With harmonic transition-state theory on RPBE//rev-vdW-DF2, we obtain for the reaction Hf(MeCp)* → Hf(cyclo[C(CH2)CHCHCHCH])* + H* on Si-terminated HfSi(210) (axes b < c < a) (remark: the barrier may be too low, as DFT didn't follow the whole path) a log10 of the forward rate constant in s⁻¹ (200 °C) of 3.2, a log10 of the forward rate constant in s⁻¹ (300 °C) of 4.7, a log10 of the forward rate constant in s⁻¹ (400 °C) of 5.8 and a log10 of the backward rate constant in s⁻¹ (300 °C, per site at unit coverages) of 6.6. With r²SCAN, we obtain for Fe_Ga near the SiO2/GaN heterointerface on the polar faces (3.2 Å into the GaN from its (0001) gallium-face interface with SiO2 (interface 1)) (remark: one site in one model; one charge is only metastable) a transition level above valence band of GaN (+1/0) of -0.09 eV. Calculations on the HF2⁻-induced Si-Si cleavage of Si(OSiH3)(SiH3)2-SiH3 in water (a cluster model of the Si side of the Si/native oxide interface) (plus 3 explicit H2O, etchant conc. 1 M, proceeding associatively) with ωB97M-V/SMD//B3LYP-D4 (remark: this method missed its lab check) yield an electronic energy of the reactant complex relative to the separated reactants of -26.9 kJ/mol, an electronic energy of the first transition state relative to the separated reactants (Si-F forms and 2 H transfers) of -8.9 kJ/mol, an electronic energy of the first intermediate relative to the separated reactants (adduct) of -28.8 kJ/mol, an electronic energy of the second transition state relative to the separated reactants (Si-Si breaks) of 10.1 kJ/mol, an electronic energy of the second intermediate relative to the separated reactants (with the bond broken and a new group on the center) of 14.4 kJ/mol and an electronic energy of the third transition state relative to the separated reactants (2 H transfers) of 26.8 kJ/mol. With HSE06 (relaxed in HSE06), we obtain for oxygen interstitial defect in amorphous In-Ga-Zn oxide of metal composition In:Ga:Zn = 1:3:6 (where at net charge 0 the defect is a peroxide dumbbell, its two O ends bound to Zn at 1.92/1.95/2.24 Å and 1.98/2.10 Å respectively) (remark: a learned potential made the glass; not checked against measurements, and a related check on crystals missed; one site in one model; includes a lasting rearrangement of the glass) a transition level below conduction band (0/-1) of 1.53 eV, a transition level below conduction band (-1/-2) of 1.36 eV, a transition level above valence band (0/-2) of 1.46 eV, a transition level above valence band (0/-1) of 1.38 eV and a transition level above valence band (-1/-2) of 1.54 eV. Calculations on the reaction O-Ti(C5Me5)(OMe)2* + H2O → O-Ti(C5Me5)(OH)(OMe)* + MeOH (co-reactant's ligand exchange; following O-H* + Ti(C5Me5)(OMe)3 → O-Ti(C5Me5)(OMe)2* + MeOH; the grafted Ti is bonded to one O of the surface) on OH-terminated α-cristobalite SiO2(101) with 4.9 OH nm⁻² as single silanols (A_cell = 1.63 nm²) with r²SCAN+rVV10 yield a zero-point correction to the activation barrier (from the adsorbed state) of -0.03 eV, a zero-point correction to the transition-state energy (relative to the separated reactants) of 0.07 eV, a zero-point correction to the adsorption energy before reaction of 0.10 eV and a zero-point correction to the reaction energy (from the separated reactants to the separated products) of 0.06 eV. With rev-vdW-DF2, we obtain for Nb in place of one Si atom 2.1 Å below the Ru/Si-terminated CsCl-type RuSi(110) surface a height of Nb above the clean surface's top atoms of -2.04 Å, a displacement of Nb from the lattice site of 0.07 Å, a distance from Nb to the nearest Ru of 2.51 Å, a distance from Nb to the nearest Si of 2.91 Å, a Bader charge of Nb of 1.32 e and a largest displacement of a host atom of 0.14 Å. Calculations on the reaction HI* → H* + I* on Ru(0001) precovered with 2.5 acac per nm² (1.59 nm² cell, acac: acetylacetonate) with optB88-vdW//rev-vdW-DF2 (remark: the same calculation in rev-vdW-DF2 missed its lab check on clean surfaces' barriers; the layer rearranges into a higher form than its reference, and a lower one may exist; a lower path, on which other bonds change too, may exist; the clean surface's value is doubtful; the saddle is mainly another motion than the bond's breaking; it binds differently on the clean surface; the clean surface's cell may differ in width) yield an energy of the transition state less that on the clean surface, both relative to the gas of 0.68 eV. Calculations on the reaction O-H* + Zr(NEtMe)4 → O-Zr(NEtMe)3* + HNEtMe (first ligand exchange) on non-crystalline InGaZnO4 bearing 6.9 surface OH groups per nm² (A_cell = 1.16 nm²) with RPBE//r²SCAN+rVV10 (remark: not checked against measurements; crowded by its periodic images; one patch of a glass that a learned potential made) yield an adsorption energy before reaction (negative if bound) of 0.55 eV. With LAK on r²SCAN geometries, we obtain for a Zn atom (bonded to 4 O; 2.53 Å from the defect) at interstitial H (charge -1; as a hydroxyl; nearest metals In at 2.4 Å, Zn at 2.5 Å, Zn at 2.5 Å, In at 2.6 Å and Zn at 3.4 Å) in amorphous In-Zn oxide (In:Zn = 1:2) (remark: such values missed their lab check; a learned potential made the glass; it may ionize in a larger cell; metals trap two of the electrons, and in HSE06 such forms are almost never as stable as charge +1) a quadrupole coupling C_Q of ⁶⁷Zn of 21.5 MHz. With LAK ΔSCF on r²SCAN geometries, we obtain for a Ta atom (bonded to 5 N at 2.06 to 2.32 Å and 1 F at 2.21 Å; bonded to the added F; in the electrode's outer plane) at F on O's site (2.1 Å into the amorphous Al2O3 from the electrode's outer plane) in a stack of TaN(001)/a-Al2O3/TaN(001) stack with 4.8 extra O atoms per nm² (remark: atoms' shifts narrowly missed their lab check; one small model of the interface; the stack has a lower, rebuilt form) a core-level Ta 4f binding-energy shift (relative to the same atom without the defect) of -0.24 eV. Calculations on AlI3 adsorbed on Al-terminated γ-TiAl(110) precovered with 17.5 Al per nm² (slab cell with a surface area of 1.37 nm²) with r²SCAN+rVV10//rev-vdW-DF2 (remark: the same calculation in rev-vdW-DF2 missed its lab check on clean surfaces; the slab's lower magnetic state isn't used) yield an adsorption energy (negative if bound) of -1.83 eV. Calculations on C migration by the interstitial mechanism in TiN [Fm-3m] (at rest C takes a site of N and pushes that atom out) with r²SCAN+rVV10 + harmonic transition-state theory on rescaled r²SCAN geometries and vibrations (remark: not checked against measurements; a lower path may have been missed; most of the impurity would be trapped at vacancies, so a measured diffusivity would be lower) yield a log10 of the diffusivity in m²/s (100 °C) of -33.0, a log10 of the diffusivity in m²/s (400 °C) of -21.4, a log10 of the diffusivity in m²/s (800 °C) of -16.0, an activation energy of diffusion (Arrhenius slope at 400 °C) of 1.92 eV and a log10 of the diffusion prefactor D0 in m²/s (400 °C) of -7.0. With ωB97M-V/SMD//B3LYP-D4, we obtain for the aqueous cleavage of the Si-O bond of Si(OH)3-OB(OH)3⁻ (a cluster model of borosilicate glass) by H3PO4 with H3O⁺ (3 more waters included explicitly, 1 mol dm⁻³ etchant with its components already associated, proceeds associatively) (remark: this method missed its lab check) an electronic energy of the product complex relative to the separated reactants of -103.9 kJ/mol. With r²SCAN on r²SCAN+rVV10 geometries, we obtain for 2H-stacked MoSe2 (P63/mmc) in which titanium substitutes for 4.17% of the molybdenum atoms (impurity density 6.7×10²⁰ cm⁻³) (bulk layered material, ordered neutral dopants, lattice constants fixed at pristine r2SCAN+rVV10 values, SOC neglected) (remark: the same calculation in HSE06 missed its lab check; the sampled k-points may miss some valleys) an optical effective mass (undoped host with as many holes in jellium) of 1.01 m_e and a unscreened plasma energy (undoped host with as many holes in jellium) of 1.36 eV. Calculations on NiCp(NO) adsorbed on Ni/Si-terminated NiSi(111) precovered with 2.6 H per nm² (slab cell with a surface area of 1.16 nm²) with r²SCAN+rVV10//rev-vdW-DF2 (remark: the same calculation in rev-vdW-DF2 missed its lab check on clean surfaces) yield an adsorption energy (negative if bound) of -2.84 eV and a change in adsorption energy from the clean surface (positive if weaker) of 0.43 eV. Calculations on Al(CH2CHCH2)I* → AlI* + CH2CHCH2* on Al-terminated NiAl(100) with r²SCAN+rVV10//rev-vdW-DF2 (remark: the same calculation in rev-vdW-DF2 missed its lab check; the saddle has no imaginary mode on a rigid slab; the barrier may be too low, as DFT didn't follow the whole path) yield an activation barrier from the adsorbed reactant of 0.10 eV. With DD-r²SCAN, we obtain for the Cu-Ca pair (Cu_i–Ca_Al) in sapphire (Al2O3) (most stable geometry for each charge state) (remark: not checked against measurements) a relaxation volume (charge +1, Fermi level at the valence band top) of 23.0 Å³ and a relaxation volume (charge +1, Fermi level at the conduction band bottom) of 31.1 Å³. Calculations on InSb (F-43m) with Se on 1.56% of the Sb sites (2.3×10²⁰ cm⁻³) (periodic array of neutral dopants, at the undoped r2SCAN+rVV10 lattice, no spin-orbit coupling) with r²SCAN (remark: the same calculation in HSE06 missed its lab check) yield a calculated change in the band gap on doping (between the host-like band edges) of -0.069 eV. Calculations on the gas-phase protolysis Mo((CH3)3CN)2Cl2 + N2H4 → Mo((CH3)3CN)2(NH2NH)Cl + HCl with ωB97X-D3(BJ) yield a transition-state entropy at 298 K and 1 bar (relative to the separated reactants, singlet path, step 1 of 2) of -191.2 J/(mol K) and a zero-point contribution to the transition-state enthalpy (relative to the separated reactants, singlet path, step 1 of 2) of 5.1 kJ/mol. Calculations on layered hexagonal phase of AlN containing calcium at 16.7% and hafnium at 16.7% of the cation sites, constrained to stay flat (Al32Ca8Hf8N48 SQS supercell, one configuration, coherent with wurtzite (0001) at +1% biaxial strain) with r²SCAN (remark: not checked against measurements) yield an energy relative to the wurtzite film of 262.3 meV per formula unit. With HSE, we obtain for Si on Hf's site next to Si on Hf's site in monoclinic HfO2 [P21/c] (in its lowest form at each charge) (remark: not checked against measurements) a change in formation energy at a hydrostatic volume change of -1.5% (charge 0) of -57 meV, a change in formation energy at a hydrostatic volume change of +1.5% (charge 0) of 47 meV, a change in formation energy at +2% biaxial strain in the (001) plane (charge 0) of 137 meV, a change in formation energy at -1% strain under uniaxial stress along [100] (charge 0) of 22 meV and a change in formation energy at +1% strain under uniaxial stress along [100] (charge 0) of -34 meV. Calculations on P substituting for Al at the coincidence interface of Al-terminated θ-CuAl2(001) with Ta-terminated WC-type TaN(0001) (one solute atom per 1.08 nm², matched at 3:15 surface cells, rotated by 15°, TaN strained by 0.1% and -3.7%) with r²SCAN (remark: this method missed its lab check; an idealized interface, with no sites tried inside the TaN; may depend strongly on the coverage; the host has moments that may be an artifact; the conductor would break within itself first; the fracture surfaces are metastable) yield a Rice-Wang change in the work of separation per solute atom (negative if embrittling) (solute on the CuAl2 fracture surface) of -1.18 eV and a change in the work of separation per area (solute on the CuAl2 fracture surface) of -0.18 J/m². Calculations on the reaction Hf(HCOO)2* + F* + HCOOH(g) → Hf(HCOO)3* + HF(g) at a top Hf atom (originally bonded to 6 F) on amorphous HfOF2 (1.39 nm² cell) with r²SCAN+rVV10 (remark: not checked against measurements; a state may be metastable; one site of one small amorphous model) yield a reaction energy of the ligand's uptake of -0.03 eV. Calculations on an added F atom (bonded to 1 Hf at 2.12 Å and 1 Zr at 2.13 Å with an angle of 123°; 0.7 Å into the orthorhombic Hf0.5Zr0.5O2 from the interface) at an O vacancy with added F (charge 0; spin moment 1 μB; 0.7 Å into the orthorhombic Hf0.5Zr0.5O2 from the interface) in a stack of o-Hf0.5Zr0.5O2(100)/a-SiO2 heterostructure with PBEsol ΔSCF on HSE06 geometries (remark: atoms' shifts narrowly missed their lab check; one small model of the interface; the alloy is an ordered stand-in; the mean of any spin-split line) yield a core-level F 1s binding energy (from the valence band maximum of orthorhombic Hf0.5Zr0.5O2, calibrated to one measured line) of 683.32 eV.